Computed values

| compound | space group | case | functional | remark | result |
|---|---|---|---|---|---|
| ZrSnS4 | - | sheet | r2SCAN+D3(BJ)-ATM | - | calculated largest gap near E_F 1.681 eV; calculated E_gap (HOMO-LUMO) 1.681 eV |
| (001) Al2Cu4Zr3 surface | C2/m, no. 12 | 14.1 Å film | DFT-PBEsol | - | specific surface energy 1.56 J/m² |
| Ga3PAs2 | P3m1 | Te substituting for P (site 2 of 2), 25% Te | MS2 | doubtful | total magnetic moment per cell 0.232 Bohr magnetons; largest atomic spin magnetic moment 0.032 Bohr magnetons |
| (110) CdLi2Sb surface | Fm-3m, no. 225 | 7.1 Å film | MACE-MPA-0 (machine-learned potential) | - | specific surface energy 0.41 J/m² |
| L12 Mn3Ge | Pm-3m | Cd substituting for Mn, 1 in 24 | PET-OMat-S (machine-learned potential) | - | ΔE_sub 1.93 eV |
| (001) FeTlBr3 surface | Pnma, no. 62 | 7.5 Å film | r2SCAN+rVV10 | - | largest atomic spin magnetic moment 3.601 Bohr magnetons |
| KCsSiF2Br2Cl2 | F222, no. 22 | - | DFT-PBEsol | - | E_f -2.03 eV/atom |
| MnCr5Si2 | P-4m2, no. 115 | neutral antisite Si on the Cr sublattice (SiCr) (site 2 of 2), 32-atom cell, from the pure elements | DFT-HSE06 | doubtful: it includes the strain energy of another functional's geometry | defect formation energy -0.23 eV |